Formula; Symmetry; System; Functional; Remark; Result
BaPbTa2Se6; P4/mmm; -; DFT-HSE06; doubtful: it includes the strain energy of another functional's geometry; formation energy -0.8 eV per atom
Hf4N2O5; I4cm; -; WC; -; electron effective mass 0.81 electron masses
AuBa6Mg; I4/mmm; -; DFT-PBEsol; -; density of states within about 0.2 eV of the Fermi level 1.226 states/eV per atom
Sc6TeO4; C2/m; -; DFT-r2SCAN; -; volume 15 Å³ per atom
α-BW; -; -; TM; -; density of states within about 0.2 eV of the Fermi level 0.296 states/eV per atom
S2Sc3; R-3m; biaxially strained by -4.5% in the (10-10) plane; DFT-r2SCAN; -; volume 19 Å³ per atom
H6HgMn; C2/m; -; rev-vdW-DF2; -; formation energy 0.5 eV per atom
CPTa3; Cmcm; -; DFT-r2SCAN; -; volume 14 Å³ per atom